According to r2SCAN, Al3V (I4/mmm) (D022 structure, [001] tensile loading, all other stress components relaxed to zero) (remark: run without spin, though a magnetic state lies lower at the highest stress; past the first instability in r2SCAN) has a volume change at 32.5% tensile strain of 27.9 %.

According to PBE0-D3(BJ)/SMD//B3LYP-D4, the aqueous cleavage of the Si-O bond of SiF3-OAl(OH)3⁻ (a cluster model of a silicate of Al) by water (helped by H3PO4) (associative pathway, 3 additional explicit waters, etchant concentration 1 mol/L) (remark: this method missed its lab check; in ωB97M-V/SMD it lies below a neighboring minimum, so is no barrier from that side; includes the metal's uptake of water; the metal may hold too few waters; forms with a further bridge, which can be much lower, were left out) has a free energy of the H-transfer transition state TS4 relative to the isolated reactants at 25 °C of 2.5 kJ mol⁻¹.

At the LDA on r2SCAN+rVV10 geometries level, a free-standing (010) film of 6 cation layers cut from polar orthorhombic (Pca21) HfO2 (polar axis c, 2×1 cell, bare, doped with 1 Al for Hf and 1 interstitial H per 53 Å² cell, dopants in the second cation layer at the face with the higher vacuum level before doping) (remark: the same calculation in r2SCAN+rVV10 missed its lab check) shows a segregation energy E_seg relative to the slab centre (negative = favourable) of -0.939 eV per Al.

According to rev-vdW-DF2, the band of the antisymmetric Si-O stretch of O bonded to two Si (one mode per cell) at the reacting site before the step O-SiMe3* + HfCl4 → O-HfCl3* + SiMe3Cl (earlier: SiMe3(NMe2) binds at O-H and loses NMe2 as HNMe2) on α-cristobalite SiO2(101) with a single-silanol density of 4.9 nm⁻² (1.6 nm² surface cell) (remark: not checked against measurements) has an IR intensity per cell with the field normal to the surface of 340 km/mol.

According to PBEsol on HSE06 geometries, La_{Hf}–V_{O} in HfSiO4 (I41/amd) (charge 0, spin 1/2, about Cs symmetry, nucleus: O with 1 Si at 1.61 Å, 1 Hf at 2.16 Å and 1 La at 2.31 Å, 5.65 Å from the atom with the most spin) (remark: this charge is never the stable one) has a ¹⁷O hyperfine coupling (A_xx + A_yy + A_zz)/3 of -7.25 MHz, a ¹⁷O dipolar hyperfine coupling T (A∥ = a_iso + 2T) of -0.94 MHz, a ¹⁷O quadrupolar coupling constant C_Q of -2.63 MHz and a net unpaired spin inside the atomic Voronoi polyhedron of 0.006 electrons.

At the rev-vdW-DF2 level, solid OsF6 (molecular crystal, space group Pnma, 4 formula units per primitive cell) (remark: the crystal's electronic state is unsure) shows an Os-F bond length (avg.) of 1.868 Å, a shortest intermolecular d(F···F) of 2.88 Å and a shortest intermolecular Os···F distance of 3.61 Å.

According to PBEsol, the band of the Al-O stretch of OH bonded to two Al and Hf (one mode per cell) at the reacting site before the step O-HfCl3* + H2O → O-HfCl2(OH)* + HCl (earlier: HfCl4 binds at O-H and loses Cl as HCl) on hydroxylated α-Al2O3(0001) with a bridging OH density of 15.3 nm⁻² (1.4 nm² surface cell) (remark: such values missed their lab check in r2SCAN+rVV10; less sure, as it couples to atoms that were held) has a ν̃_harm of 612 cm^-1.

At the TASK on r2SCAN geometries level, GaSb (F-43m) with C on 1.56% of the Sb sites (2.7×10²⁰ cm⁻³) (periodic array of neutral dopants, at the undoped r2SCAN+rVV10 lattice, no spin-orbit coupling) (remark: the same calculation in HSE06 missed its lab check) shows a calculated shift in band-gap energy when the undoped host is given as many holes, balanced by a uniform negative background charge of 0.000 eV, a blue shift of the absorption edge of the undoped host at the same hole concentration in jellium of 0.321 eV, a hole optical mass in the jellium-doped pure host at equal carrier density of 0.293 m_0 and an unscreened plasma energy of the pristine host with as many holes and a uniform compensating background charge of 1.14 eV.